DFT results

## diamond cubic Si, substitutional carbon impurity adjacent to cobalt in an interstitial position, charge 0, spin 1/2, about C2v symmetry, nucleus: Si with 4 Si at 2.35 to 2.40 Å and 1 Co at 2.50 Å, 2.5 Å from the atom with the most spin
r2SCAN on HSE06 geometries results
N↑ − N↓ in the atom's Voronoi cell: -0.023 electrons